Calculated properties

- C1 Ti1 W1 (I-4m2, no. 119): r2SCAN volume per atom 13 Å³ per atom
- ordered Hf<sub>0.5</sub>Ti<sub>0.5</sub>Ge (P4/mmm, no. 123): PBEsol volume per atom 18 Å³ per atom